formula	symmetry	case	measured	theory	remark	result
Ga3InN3As	P3m1, No. 156	-	-	AM05	-	atomic volume 15.2 A^3/atom
Fe2CoPd	P4/mmm	-	-	PBE	-	near-Fermi-level density of states (DOS, window half-width ≈ 0.2 eV) 0.720 states/eV per atom; mean Fermi speed 3.373 10⁵ m/s; spin polarization around the Fermi energy -60.02 %; maximum local spin moment 2.872 Bohr magnetons
CsBa2PI2	P-6m2	+1.12% shear strain between [0001] and [11-20]	-	PBE+D3	-	lowest zone-centre optic mode frequency (negative when imaginary) 32.21 cm^-1
WHfLi2O6	R3, No. 146	under uniaxial strain of -4.5% in the [0001] direction	-	PW91	doubtful	harmonic mean of the directional hole effective masses 3.485 m_e
CaCu5-type Co5Y	-	(0001) plane strained biaxially by -1.5%	-	PBEsol	-	(0001) out-of-plane strain 1.174 %
ZrSiSe	P4/nmm, No. 129	-	bulk modulus 80 GPa (tetragonal P4/nmm, 298 K, Birch-Murnaghan fit, B0' = 16, high-pressure synchrotron XRD)	PBEsol	-	incompressibility 118 GPa
CuCdO2	R3m, No. 160	under uniaxial strain of +0.5% in the [0001] direction	-	MACE-MPA-0 (machine-learned potential)	-	atomic volume 14.3 A^3/atom
HGaO2	Pmn21, No. 31	at the lattice parameters of HAlO2	-	PBE	-	ΘD (elastic) 782.7 K